DFT results

Ga3AlAs2Bi2 (P3m1) by DFT-PBE -> lattice constant a 4.293 Å, lattice constant c 14.20 Å
Ca₂MgCdF₈ (Pmm2) by DFT-HSE06 -> calculated band gap 6.9 eV
Ge₄SSeTe₂ (Pm), nanosheet, 1 layer by DFT-r2SCAN (remark: doubtful) -> ionization energy 4.6 eV
SnSi₂N₄ (P2₁/m) by DFT-PBEsol -> bulk modulus 194 GPa
SrSnP (P4/nmm), (100) surface, 10.8 Å film by DFT-PBEsol -> surface energy 0.7 J/m²
CSi₅ (Amm2) by DFT-r2SCAN -> volume 17 Å³ per atom
VTaC2 (P4/mmm) by PET-OMAD-S (machine-learned potential) -> shear modulus (Hill average) 168.1 GPa, Young's modulus (Hill average) 424.6 GPa, elastic constant C11 522.2 GPa, elastic constant C12 244.6 GPa, elastic constant C13 128.9 GPa, elastic constant C33 635.7 GPa
hafnium indium carbide MAX phase (P6₃/mmc), Hf_In[0], 32-atom cell by DFT-PBEsol -> density of states within about 0.4 eV of the Fermi level 0.405 states/eV per atom